At the r²SCAN level, MnCoAs (manganese cobalt arsenide) [Pnma] shows a plasma frequency of 1.31 eV, a rms Fermi velocity of 1.89 ×10⁵ m/s, a resistivity times mean free path of 60.8 ×10⁻¹⁶ Ω m², a lowest plasma frequency of 1.20 eV, a highest plasma frequency of 1.47 eV and a resistivity times mean free path along best axis of 50.1 ×10⁻¹⁶ Ω m².

At the r²SCAN level, La2Pd4Zn3In [P-4m2] shows a plasma frequency of 4.19 eV, a rms Fermi velocity of 5.30 ×10⁵ m/s, a resistivity times mean free path of 15.6 ×10⁻¹⁶ Ω m², a lowest plasma frequency of 3.63 eV, a highest plasma frequency of 4.45 eV and a resistivity times mean free path along best axis of 13.7 ×10⁻¹⁶ Ω m².

At the r²SCAN level, Pd<sub>5</sub>AuAl<sub>6</sub> intermetallic [Cmmm] shows a plasma frequency of 7.46 eV, a rms Fermi velocity of 10.8 ×10⁵ m/s, a resistivity times mean free path of 9.79 ×10⁻¹⁶ Ω m², a lowest plasma frequency of 7.30 eV, a highest plasma frequency of 7.66 eV and a resistivity times mean free path along best axis of 9.28 ×10⁻¹⁶ Ω m².

At the r²SCAN level, V<sub>3</sub>Ir<sub>4</sub>Al<sub>8</sub> intermetallic [Pm-3m] shows a plasma frequency of 3.86 eV, a rms Fermi velocity of 3.90 ×10⁵ m/s, a resistivity times mean free path of 15.2 ×10⁻¹⁶ Ω m² and a spin polarisation of current of -27 %.